DFT results

ordered Hf0.75Zr0.25S2 (space group R-3m), +1.2% uniaxial strain parallel to [1-100] | r²SCAN+D3(BJ) | effective mass of electrons: 0.48 mₑ